{"compound": "monoclinic scandium gallium aluminum nitride ScGaAl2N4", "space_group": "Cm", "system": "at a pressure of 2.5 GPa", "method": "GGA-PBEsol", "hole mass (harmonic mean over directions) [m_e]": 1.622}
{"compound": "tetragonal lanthanum iron aluminum oxide La2FeAlO6", "space_group": "P4/mmm", "method": "HSE03", "theoretical band gap [eV]": 2.04}